Calculated properties

We ran r2SCAN+U+rVV10 on SrMn₂O₄ in No. 14 and found that its maximum local magnetic moment is 3.20 μ_B, its μ_0M_s is 0.00 T and its min(E_non-FM) − E_FM is -93 meV per magnetic atom.
When UPt₃Be₂ in No. 191 is calculated with DFT (PBE), the maximum local magnetic moment is 2.33 μ_B, the μ_0M_s is 0.00 T, the magnitude of the spin polarisation P at the Fermi energy is 0.0 % and the min(E_non-FM) − E_FM is -6 meV per magnetic atom.
When LiVO2F in Cc is calculated with r2SCAN+U+rVV10, the maximum local magnetic moment is 0.77 μ_B, the μ_0M_s is 0.24 T and the min(E_non-FM) − E_FM is 6 meV per magnetic atom.
We ran r2SCAN meta-GGA on Sr₂GaOsO₆ in No. 123 and found that its maximum local magnetic moment is 1.12 μ_B and its μ_0M_s is 0.25 T.